{"compound": "orthorhombic PZT 50/50", "space_group": "Pmm2, #25", "system": "relaxed from Pm", "method": "SevenNet-l3i5+D3(BJ) (machine-learned potential)", "ΔE (vs. Pmm2 phase) [meV/atom]": 0.00}
{"compound": "tetragonal Ba2SnTiO6", "space_group": "P4mm, #99", "method": "DFT (PBE)", "ΔE (vs. Pmm2 phase) [meV/atom]": -7.38}